Within vdW-DF-C09, AgBaO₄P (I4̄) (remark: doubtful: it relaxed to a cell whose proportions differ from the given one's by over 8%) is found to have a volume of 18 Å³ per atom.
CH3GeNO (Pnma) was studied in HSE06+D3, where its longest distance from Ge to its first shell of neighbours equals 1.516 Å.
Cu9Hg2Ge (P4/mmm) was studied in HISS, where its computed band gap equals 0.0 eV.
Within HSE, ordered Tl₂S₀.₅Se₀.₅ (C2/m) (-2.4% biaxial strain in the (010) plane) is found to have a density of states within about 0.2 eV of the Fermi level of 0.044 states/eV per atom.
CrFe5Al2 (I4/mmm) (+2.4% uniaxial strain along [001], other dimensions held) was studied in PBEsol+DMFT, where its largest lasting moment of a d shell in the paramagnet equals 1.898 μB and its largest instantaneous moment of a d shell equals 2.375 μB.
ordered Zr₀.₅Ti₀.₅Ir₂Cu (P4/mmm) (at 6 GPa) was studied in r²SCAN, where its density of states within about 0.4 eV of the Fermi level equals 0.695 states/eV per atom.
RbLiPtF6 (P312) was studied in SevenNet-0 (machine-learned potential), where its shear modulus (Hill average) equals 10.82 GPa, its Young's modulus (Hill average) equals 28.49 GPa, its elastic constant C11 equals 43.68 GPa, its elastic constant C12 equals 22.83 GPa, its elastic constant C13 equals 16.31 GPa and its elastic constant C33 equals 37.58 GPa.
K2NiPbO4 (P2/m) was studied in PBEsol+DMFT, where its largest lasting moment of a d shell in the paramagnet equals 1.893 μB and its largest instantaneous moment of a d shell equals 1.926 μB.
Within r2SCAN+D3(BJ), LiO₂P (P2₁/m) is found to have a volume of 11 Å³ per atom.
Within r2SCAN+D3(BJ), ordered VPtS₃Te₀.₅Se₀.₅ (P1) (no spin) is found to have a density of states within about 0.4 eV of the Fermi level of 0.454 states/eV per atom and an energy relative to the ferromagnetic start of 275.3 meV per V atom.
Within r²SCAN, Cu2In5 (C2/m) is found to have a computed band gap of 0.0 eV.
Cu₂O₄Sr (I4₁/a) (+2.4% shear strain between [110] and [001]) was studied in r²SCAN (remark: doubtful: two programs disagree under PBEsol), where its mean electron effective mass equals 5.88 electron masses.
Sc2CuInO5 (P3m1) was studied in rev-vdW-DF2, where its formation energy equals -2.4 eV per atom.
CoMn₂Ni₃ (Cmmm) was studied in SOGGA, where its net magnetic moment equals 1.3 μB per atom.
K₂P₂Rb₂Zn (R3̄m) was studied in GGA-PBEsol (remark: without LO-TO splitting), where its highest zone-center phonon frequency equals 408 cm⁻¹.
ordered K₀.₂₅Rb₀.₇₅I (Cmmm) was studied in r²SCAN, where its volume equals 49 Å³ per atom.